Simulation summary

At the HSE06 hybrid DFT level, V_O near the a-Hf₀.₅Zr₀.₅O₂/a-SiO₂ interface (z = 0.3 Å into a-Hf₀.₅Zr₀.₅O₂ (z = 0 at interface 1), bonding neighbors: 1 Si, 1 Zr) (remark: one site in one model; shallow levels aren't counted; a lower structure may be missing) shows a stable charge with the Fermi level at the VBM of amorphous Hf0.5Zr0.5O2 of 2 e and a stable charge with the Fermi level at the CBM of amorphous Hf0.5Zr0.5O2 of 0.00 e.